Computed values

An O atom (bonded to 2 In, 1 Ga and 1 Zn; 3.07 Å from the defect) at an O vacancy holding two H (charge +2; as one H on metal and a hydroxyl; the missing O was bonded to 1 Ga and 3 Zn; nearest metals Zn at 1.8 Å, Zn at 1.9 Å, Zn at 2.7 Å, Ga at 3.1 Å and In at 3.4 Å) in a-InGaZnO4 was studied in r2SCAN (remark: not checked against measurements; a learned potential made the glass; without the cell's charged background, about 0.2 eV higher per unit of positive charge; with the core hole its sign may differ), where its initial-state O 1s core-level binding energy shift relative to the O average in the defect-free film equals 0.46 eV and its change in the atom's initial-state O 1s binding energy on introducing the defect equals 0.08 eV.